Calculated properties

the (10-11) rhombohedral Sn4Bi2P surface (R-3m, rhombohedral) (11.0 Å film) was studied in DFT (PBEsol), where its calculated band gap equals 0.00 eV.
Within DFT (PBEsol), the (110) tetragonal ordered FeGa0.2Al0.8 surface (P4/mmm, tetragonal) (8.1 Å film) is found to have a mean distance to the nearest neighbour of 2.468 Å, a distance between the film's outermost nuclei of 6.744 Å and a shortest distance between two atoms of 2.440 Å.
tetragonal MgScZr (P4/nmm, tetragonal) was studied in DFT (PBEsol), where its formation energy equals -0.04 eV per atom.
Within hybrid DFT (HSE06), the (100) tetragonal PtAuCuIn surface (I-4m2, tetragonal) (6.0 Å film) is found to have a calculated band gap of 0.00 eV.
the (001) tetragonal Hf2TiO6 surface (P42/mnm, tetragonal) (14.0 Å film) was studied in hybrid DFT (HSE06), where its electron affinity equals 1.50 eV.
Within DFT (r2SCAN), a neutral In-on-Sn antisite (5-fold site) in Ba2In4GeSn3 (P-4m2) (30-atom cell, from the pure elements) is found to have a formation energy of -0.18 eV.
Rhenium replacing molybdenum (Re_Mo) in tetragonal Nb7Mo (I4/mmm, tetragonal) (1 in 4) was studied in DFT (r2SCAN), where its substitution energy equals -0.70 eV.
Within HISS+SOC, the (100) surface of CaGa2SiN4 (I-42m) (12.3 Å film) is found to have a calculated band gap of 2.06 eV.
Within PET-OMat-S (machine-learned potential), the (311) cubic RhCo3 surface (Pm-3m, cubic) (4.3 Å film) is found to have a surface energy of 2.28 J/m².
Neutral antisite manganese on the bromine sublattice (Mn_Br) in rhombohedral K4MnBr6 (R-3c, rhombohedral) (44-atom cell, from the pure elements) was studied in hybrid DFT (HSE06), where its formation energy equals 5.98 eV.
A neutral antimony vacancy defect (Vac_Sb) (6-fold site) in orthorhombic Ba2HgSb2 (Cmc21, orthorhombic) (30-atom cell, from the pure elements) was studied in hybrid DFT (HSE06) (remark: doubtful: it includes the strain energy of another functional's geometry), where its formation energy equals 1.76 eV.
Within hybrid DFT (HSE06), the (100) tetragonal Hf4Se surface (I-42d, tetragonal) (12.4 Å film) is found to have a calculated band gap of 0.00 eV.
Germanium replacing silicon (Ge_Si) (site 3 of 7) in trigonal MoSi7C8 (P3m1, trigonal) (14.3% Ge) was studied in revTPSS, where its density of states within about 0.4 eV of the Fermi level equals 0.121 states/eV per atom.
Within DFT (r2SCAN), triclinic AgAuHgO4 (P-1, triclinic) (remark: doubtful) is found to have a hole mass (harmonic mean over directions) of 2.186 m_e.
Within DFT (r2SCAN), the (001) surface of BiO2 (C2/c) (6.6 Å film) is found to have a surface energy of 0.97 J/m².
Within TPSSh, orthorhombic BaLaCuS3 (Cmcm, orthorhombic) is found to have a median energy of the optical transitions of 6.507 eV.
Within HSE06+D3(BJ), NbV2S6 (P-31m) (remark: doubtful: it includes the strain energy of another functional's geometry) is found to have a formation energy of -1.14 eV per atom.
the (11-20) rhombohedral KSmS2 surface (R-3m, rhombohedral) (6.2 Å film) was studied in hybrid DFT (HSE06), where its largest spin moment on one atom equals 5.038 μB.
Antimony replacing selenium (Sb_Se) (site 4 of 6) in trigonal ZrSn4S4Se6 (P3m1, trigonal) (1 in 18) was studied in TM (remark: doubtful: it includes the strain energy of another functional's geometry), where its substitution energy equals 1.69 eV.
Within DFT (PBEsol), the (001) surface of HfAs (Cmcm) (4.4 Å film) is found to have an ionization energy of 4.27 eV.
The (100) surface of Sr2TiPtO6 (I4/m) (11.0 Å film) was studied in HISS, where its calculated band gap equals 2.91 eV.
Within TM, neutral antisite nickel on the silicon sublattice (Ni_Si) in orthorhombic TiNiSi (Pnma, orthorhombic) (24-atom cell) is found to have a density of states within about 0.4 eV of the Fermi level of 0.689 states/eV per atom.
Silicon replacing aluminum (Si_Al) (site 1 of 3) in tetragonal La2PdCu3Al4 (P-4m2, tetragonal) (1 in 16) was studied in DFT (PBEsol), where its substitution energy equals -0.40 eV.
monoclinic Mg15ReC24 (Cm, monoclinic) was studied in HISS, where its calculated widest gap near the Fermi level equals 1.035 eV, its calculated gap between filled and empty levels equals 1.035 eV and its largest spin moment on one atom equals 0.440 μB.
Within DFT (r2SCAN), tetragonal Zr4CN (I41md, tetragonal) is found to have a calculated band gap of 0.00 eV.
Within mBEEF, antimony replacing selenium (Sb_Se) (site 7 of 7) in trigonal Mo3VSe7Te (P3m1, trigonal) (14.3% Sb) is found to have a density of states within about 0.4 eV of the Fermi level of 0.355 states/eV per atom, a spin polarisation near the Fermi level of 5.60 %, a net spin moment of the cell of 1.534 μB and a largest spin moment on one atom of 1.419 μB.
orthorhombic TiIrSi (Pnma, orthorhombic) was studied in DFT (PBEsol), where its density of states within about 0.4 eV of the Fermi level equals 0.640 states/eV per atom.
Within hybrid DFT (HSE06), antimony replacing silicon (Sb_Si) in orthorhombic MgPtSi (Pnma, orthorhombic) (1 in 16) is found to have a substitution energy of 0.68 eV.
cubic ordered VCoSi0.75Ge0.25 (P-43m, cubic) was studied in SevenNet-l3i5 (machine-learned potential), where its volume equals 13.6 Å³ per atom.
Within hybrid DFT (HSE06), tetragonal Ti5Te4 (I4/m, tetragonal) is found to have a density of states within about 0.4 eV of the Fermi level of 0.572 states/eV per atom.
rhombohedral ScFe2SnO6 (R3, rhombohedral) was studied in DFT (r2SCAN), where its spin polarisation near the Fermi level equals -33.58 % and its largest spin moment on one atom equals 3.792 μB.
Within hybrid DFT (HSE06), the (101) tetragonal BaCaZn surface (P4/nmm, tetragonal) (11.1 Å film) (remark: doubtful: it includes the strain energy of another functional's geometry) is found to have a surface energy of 0.54 J/m².